Co3Sn2 (R-3m)
functional: DFT (PBEsol)
atomic volume: 15 Å^3/atom

CoFe₃B₂ (Fmm2, No. 42), +2.4% uniaxial strain along [010]
functional: DFT (PBE)
atomic volume: 9 Å^3/atom

GeSb₂S₄ (I-4m2, No. 119)
functional: DFT (PBE)
atomic volume: 24 Å^3/atom

Sr3HfF10 (Pmmm)
functional: AM05
atomic volume: 13 Å^3/atom

Zn₄MnS₅ (P3m1, No. 156)
functional: DFT (PBE)
atomic volume: 21 Å^3/atom

InGaPAs (P3m1)
functional: PBE+D3(BJ)
atomic volume: 24 Å^3/atom

AlGa₅As₆ (P3m1, No. 156)
functional: DFT (PBE)
atomic volume: 24 Å^3/atom

GeSi₂O₆ (C2, No. 5), +1.6% biaxial strain in the (001) plane
functional: DFT (PBE)
atomic volume: 14 Å^3/atom